Computed values

At the r2SCAN meta-GGA level, a neutral In vacancy (4-fold site) in a sheet of Zn2In2S5 (36-atom cell) shows a height between the outermost atoms of 12.41 Å, a mean outward shift of the defect site's first shell of neighbours of -0.218 Å and a largest shift of a host atom of 0.382 Å.

At the r2SCAN meta-GGA level, a neutral vacant Se site (site 1 of 4) in a sheet of Hf3TaSe8 (36 atoms/cell) shows a height between the outermost atoms of 3.633 Å, a mean outward shift of the defect site's first shell of neighbours of 0.403 Å and a largest shift of a host atom of 0.458 Å.

According to DFT (PBEsol), a neutral vacant O site (2-fold site) in a sheet of copper sulfate (CuSO4) (24 atoms/cell) has a height between the outermost atoms of 3.189 Å, a mean outward shift of the defect site's first shell of neighbours of -0.117 Å and a largest shift of a host atom of 0.259 Å.

According to r2SCAN meta-GGA, a neutral S vacancy (site 3 of 4) in a sheet of Hf2ZrS4Se2 (27-atom cell) has a height between the outermost atoms of 3.157 Å, a mean outward shift of the defect site's first shell of neighbours of 0.329 Å and a largest shift of a host atom of 0.338 Å.

According to r2SCAN meta-GGA, a neutral vacant Se site in a sheet of Zr2TiSe6 (36 atoms/cell) has a height between the outermost atoms of 3.321 Å, a mean outward shift of the defect site's first shell of neighbours of 0.414 Å and a largest shift of a host atom of 0.429 Å.

At the DFT (PBEsol) level, O-site N (site 3 of 3) in a sheet of NpSeO5 (with 5% nitrogen) shows a height between the outermost atoms of 3.418 Å, a mean distance from the doped site to its nearest neighbour of 1.720 Å and a change in area per atom of -1.202 %.

At the rVV10 level, a sheet of HoSI (Pmmn) (1L nanosheet) shows a height between the outermost atoms of 6.709 Å and a lattice constant a of 4.228 Å.

According to HSE06 hybrid DFT, Pt-site Rh (site 3 of 3) in a sheet of VPt3S2Se6 (with 11.1% rhodium) has a height between the outermost atoms of 3.164 Å, a mean distance from the doped site to its 6 nearest neighbours of 2.453 Å and a change in area per atom of -0.766 %.

According to HSE06 hybrid DFT, Sb substituting for Bi (site 1 of 2) in a sheet of SnGeBi4Te8 (12.5% Sb) has a height between the outermost atoms of 11.07 Å, a mean distance from the doped site to its 6 nearest neighbours of 3.091 Å and a change in area per atom of -0.581 %.

At the r2SCAN meta-GGA level, a neutral vacant S site (next to 2 Mo and 1 V) in a sheet of MoVS4 (36 atoms/cell) shows a height between the outermost atoms of 3.121 Å, a mean outward shift of the defect site's first shell of neighbours of 0.167 Å and a largest shift of a host atom of 0.449 Å.

At the r2SCAN+rVV10 level, a sheet of H2CoO2 (P-3m1) (number of layers: 2) shows a height between the outermost atoms of 8.594 Å and a mean spacing of the layers of 4.551 Å.

At the DFT (PBEsol) level, Ti-site vanadium in a sheet of titanium dibromide (TiBr2) (with 25% vanadium) (remark: doubtful: the cell's symmetry or starting geometry may have kept it from a lower structure) shows a height between the outermost atoms of 3.680 Å, a mean distance from the doped site to its 8 nearest neighbours of 2.759 Å and a change in area per atom of 3.882 %.

According to r2SCAN meta-GGA, a neutral vacant S site (next to 2 Ta and 1 W) in a sheet of TaWS2Se2 (36 atoms/cell) has a height between the outermost atoms of 3.478 Å, a mean outward shift of the defect site's first shell of neighbours of -0.090 Å and a largest shift of a host atom of 0.192 Å.

At the DFT (PBEsol) level, a neutral vacant Se site (next to 2 Mo and 1 V) in a sheet of PtVMoSe6 (27 atoms/cell) shows a height between the outermost atoms of 3.680 Å, a mean outward shift of the defect site's first shell of neighbours of 0.090 Å and a largest shift of a host atom of 0.146 Å.

At the HSE06 hybrid DFT level, a neutral vacant I site in a sheet of YInI6 (32 atoms/cell) shows a height between the outermost atoms of 3.934 Å, a mean outward shift of the defect site's first shell of neighbours of 0.419 Å and a largest shift of a host atom of 0.615 Å.

At the HSE06 hybrid DFT level, a neutral vacant O site (site 2 of 3) in a sheet of arsenic trioxide (As2O3) (20 atoms/cell) shows a height between the outermost atoms of 2.138 Å, a mean outward shift of the defect site's first shell of neighbours of -0.231 Å and a largest shift of a host atom of 0.849 Å.

At the DFT (PBEsol) level, Pd-site In in a sheet of PdGeS3 (site fraction 1/4) (remark: doubtful: the cells may differ in a second way, such as a distortion that only some of them made, so their differences needn't come from the stated change) shows a height between the outermost atoms of 8.291 Å and a change in area per atom of 1.505 %.

At the DFT (PBEsol) level, a neutral vacant Ag site in a sheet of AgBSe2 (32 atoms/cell) shows a height between the outermost atoms of 3.296 Å, a mean outward shift of the defect site's first shell of neighbours of -0.095 Å and a largest shift of a host atom of 0.296 Å.

At the r2SCAN meta-GGA level, a neutral Pt-on-Se antisite (site 2 of 3) in a sheet of PtTa2Se6 (27-atom cell) shows a height between the outermost atoms of 4.003 Å, a mean outward shift of the defect site's first shell of neighbours of 0.073 Å and a largest shift of a host atom of 0.135 Å.

At the r2SCAN meta-GGA level, O-site N (site 2 of 2) in a sheet of molybdenum dichloride dioxide (MoO2Cl2) (with 12.5% nitrogen) shows a height between the outermost atoms of 4.537 Å, a mean distance from the doped site to its nearest neighbour of 1.774 Å and a change in area per atom of -0.012 %.

According to DFT (PBEsol), a neutral Ge vacancy (site 1 of 2) in a sheet of SnGeSe2 (32-atom cell) has a height between the outermost atoms of 3.132 Å, a mean outward shift of the defect site's first shell of neighbours of 0.137 Å and a largest shift of a host atom of 0.320 Å.

According to r2SCAN meta-GGA, a neutral vacant Cl site in a sheet of LaH2Cl (72 atoms/cell) has a height between the outermost atoms of 7.121 Å, a mean outward shift of the defect site's first shell of neighbours of -0.021 Å and a largest shift of a host atom of 0.070 Å.

At the DFT (PBEsol) level, a neutral vacant Ti site in a sheet of SnTiO3 (30 atoms/cell) shows a height between the outermost atoms of 4.275 Å, a mean outward shift of the defect site's first shell of neighbours of 0.182 Å and a largest shift of a host atom of 1.341 Å.

At the r2SCAN meta-GGA level, neutral antisite Se on the P sublattice in a sheet of ZnPSeS2 (30 atoms/cell) shows a height between the outermost atoms of 3.523 Å.